Calculated properties

crystal & system & method & remark & result \\
\hline
decomposition of adsorbed Si(CH$_{3}$)$_{3}$(OH) to adsorbed Si(CH$_{3}$)$_{2}$(OH) and adsorbed CH$_{3}$ on the Ru(0001) surface & - & rev-vdW-DF2 & this method missed its lab check & forward activation barrier from the adsorbed reactant 0.80 eV; apparent activation barrier, referenced to the gas-phase reactant -0.10 eV \\
perovskite BaTiO$_{3}$ with 5 Ba replaced by Ca in a supercell of 8 formula units & one quasi-random cell, stress-free, space group Pmm2 & DFT (LDA) & not checked against measurements & calculated E$_{gap}$ 1.96 eV \\
InGaZnO$_{4}$ in a low-density amorphous state at 4.75 g/cm³ & H atom (of a hydroxyl; nearest O at 1.042 and 1.48 Å; its O has Zn at 2.05 Å (which has 4 O), In at 2.10 Å (5 O), Zn at 2.10 Å (4 O)) at interstitial H (charge +1; as a hydroxyl; nearest metals Zn at 2.5 Å, In at 2.6 Å, Ga at 2.6 Å, Zn at 2.6 Å and Zn at 2.8 Å) & DFT (r2SCAN) & such values missed their lab check, which had only other elements; a learned potential made the glass; includes a lasting rearrangement of the glass & nuclear quadrupole coupling constant C_Q of ²H 0.116 MHz; EFG asymmetry parameter η 0.18 \\
polar orthorhombic Hf$_{0.5}$Zr$_{0.5}$O$_{2}$ whose cation sites are 12.5% Y and 6.25% Ti, with 3.12% of the O sites vacant to compensate & no applied stress, one SQS realization with cell contents Hf$_{13}$Zr$_{13}$Y$_{4}$Ti$_{2}$O$_{62}$ & DFT (r2SCAN) & not checked against measurements & B$_{H}$ 206 GPa; arithmetic mean of the Voigt and Reuss shear moduli 90 GPa \\
silicon–fluorine bond cleavage in SiF$_{3}$-F by H$_{3}$PO$_{4}$ under aqueous conditions & 3 additional explicit water molecules, 1 M etchant, associative mechanism & ωB97M-V/SMD//B3LYP-D4 & this method missed its lab check & maximum Gibbs energy rise from the reactants or any minimum to a later transition state at 25 °C 57.0 kJ mol⁻¹; log10 k (Eyring, per bond, k in s⁻¹, 25 °C, 1 M etchant) 2.8 \\
the aqueous reaction H2O + Ge(GeH3)4 → GeH4 + Ge(OH)(GeH3)3 & undissociated molecules at 1 mol/L in pure water, no explicit solvent & r²SCAN-D4/SMD//B3LYP-D4 & checked against only a few measurements & Gibbs free energy of reaction at 25 °C 22.4 kJ mol⁻¹ \\
the reaction CHNH* → CNH* + H* on Si-terminated tetragonal MoSi2(112) & - & harmonic transition-state theory on rev-vdW-DF2 & this method missed its lab check on barriers & log10 of the forward rate coefficient in s⁻¹ at 200 °C 2.8; log10 of the forward rate coefficient in s⁻¹ at 300 °C 4.6; log10 of the forward rate coefficient in s⁻¹ at 400 °C 5.8; log10(k$_{rev}$/s⁻¹) at 300 °C, per site at unit coverages 3.4 \\
gaseous ZrCpF & name: (cyclopentadienyl)fluorozirconium & ωB97M-V//ωB97X-D3(BJ) & not checked against measurements & ionisation energy (vertical) 6.00 eV; adiabatic IP 5.94 eV; EA_vert 0.42 eV \\
c-Si & point defect Fe$_\text{i}$, charge 0, spin 1, about Td symmetry, nucleus: Si with 4 Si at 2.35 to 2.36 Å, 4.52 Å from the atom with the most spin, mean of 12 alike & r²SCAN on HSE06 geometries & - & spin density integrated over the atom's Voronoi cell 0.003 electrons \\
electron-induced dipolar dissociation of gaseous HONO into H⁻ and NO$_{2}$⁺ & parent molecule: nitrous acid & B2GP-PLYP-D3(BJ)//ωB97X-D3(BJ) & not checked against measurements & thermochemical threshold at 0 K 12.09 eV \\
(Al, Ta)-codoped t-ZrO$_{2}$ (P42/nmc) with dopants on 6.25% and 6.25% of cation sites, respectively & 0% biaxial strain relative to the polar phase's (001) plane, lowest-energy orientation for this phase, one Zr$_{28}$Al$_{2}$Ta$_{2}$O$_{64}$ SQS cell & r²SCAN+rVV10 & the tetragonal cell is distorted, and is tetragonal only on average & effective coordination number of Al 4.0; average first-shell bond length of Al 1.807 Å; effective coordination number of Zr 6.3; average first-shell bond length of Zr 2.131 Å; effective coordination number of Ta 6.0; average first-shell bond length of Ta 2.006 Å \\
methylated amorphous SiO2 (a model of SiOCH), with 2.8 Si-CH3 and 1.4 OH per nm² & reaction O-[C4H12NSi]* + CoCp2 → O-Co(C5H5)* + [C4H12NSi]C5H5 (CoCp2 = bis(cyclopentadienyl)cobalt) at a full inhibitor layer of bis(dimethylamino)dimethylsilane (bound by SiMe2(NMe2)2 + H* → SiC4H12N* + C2H7N; 0.7 per nm²), 1.45 nm² cell & HSE06-D3(BJ)//r²SCAN+rVV10 & not checked against measurements; from a constrained structure, not a true saddle; its electronic state is in doubt; one patch of a glass that a learned potential made; the slab may have a lower form & E$_{TS}$ − E(separated reactants) 3.87 eV; activation barrier from the adsorbed state 4.55 eV \\